With r2SCAN meta-GGA, we obtain for triclinic O₃₂SnZr₁₅ in P1, no. 1 a crystallographic density Dx of 5.86 g/cc, an energy above the convex hull of competing phases of 11 meV per atom and an E_coh of 7.35 eV/atom.
Calculations on PdZr7Ge8O32 in C2 with r2SCAN meta-GGA yield a crystallographic density Dx of 6.06 g/cc, an energy above the convex hull of competing phases of 49 meV per atom and an E_coh of 6.00 eV/atom.
With r2SCAN meta-GGA, we obtain for tetragonal PbScZr in P4/nmm, no. 129 a crystallographic density Dx of 7.80 g/cc, an energy above the convex hull of competing phases of -22 meV per atom, an E_coh of 4.66 eV/atom and an electronic DOS g(EF) of 0.45 per eV per atom.
Calculations on orthorhombic BNaO₄Ti in Pnma, no. 62 with r2SCAN meta-GGA yield a crystallographic density Dx of 3.42 g/cc and an E_coh of 6.07 eV/atom.
With r2SCAN meta-GGA, we obtain for orthorhombic S₃SnSr in Pnma, no. 62 a crystallographic density Dx of 4.37 g/cc, an energy above the convex hull of competing phases of 4 meV per atom and an E_coh of 4.08 eV/atom.
Calculations on monoclinic Nb₂O₆Pb in C2/c, no. 15 with r2SCAN meta-GGA yield a crystallographic density Dx of 6.83 g/cc, an energy above the convex hull of competing phases of -16 meV per atom and an E_coh of 6.24 eV/atom. Measurements on Nb2O6Pb (changbaiite, R3m) find a density of 6.48 g/cm³.
With r2SCAN meta-GGA, we obtain for rhombohedral InTa₄ in R3̄m, no. 166 a crystallographic density Dx of 14.92 g/cc, an energy above the convex hull of competing phases of 118 meV per atom, an E_coh of 6.73 eV/atom and an electronic DOS g(EF) of 0.99 per eV per atom.
With r2SCAN meta-GGA, we obtain for orthorhombic MgO₄Zn₃ in Pmn2₁, no. 31 a crystallographic density Dx of 4.99 g/cc, an energy above the convex hull of competing phases of 25 meV per atom and an E_coh of 4.11 eV/atom.
Calculations on orthorhombic AlCo₅Fe₂ in Pbam, no. 55 with r2SCAN meta-GGA yield a crystallographic density Dx of 7.90 g/cc, an energy above the convex hull of competing phases of 109 meV per atom, an E_coh of 4.71 eV/atom and an electronic DOS g(EF) of 0.57 per eV per atom.
Calculations on orthorhombic Fe₃Ge₂Rh₃ in Pmmm, no. 47 with r2SCAN meta-GGA yield a crystallographic density Dx of 9.73 g/cc, an energy above the convex hull of competing phases of 105 meV per atom, an E_coh of 5.02 eV/atom and an electronic DOS g(EF) of 0.43 per eV per atom.
With r2SCAN+rVV10, we obtain for rhombohedral C₃Ga₂Zr₅ in R3̄m, no. 166 a crystallographic density Dx of 6.50 g/cc, an energy above the convex hull of competing phases of 19 meV per atom, an E_coh of 6.81 eV/atom and an electronic DOS g(EF) of 0.26 per eV per atom.
With r2SCAN meta-GGA, we obtain for NbV2C2 in R-3m a crystallographic density Dx of 6.53 g/cc, an energy above the convex hull of competing phases of 59 meV per atom, an E_coh of 6.76 eV/atom and an electronic DOS g(EF) of 0.49 per eV per atom.